First-principles data

Calculations on a Si dangling bond (backed by three N) with P in place of the Si near the interface of SiO2 on Si3N4 (6.8 Å into the amorphous Si3N4 from interface 1) with HSE06 (remark: one site in one model; a metastable level; the glass itself may hold the carrier; this method missed its lab check) yield an ε(0/-1) − E_VBM, a-Si3N4 of 3.63 eV.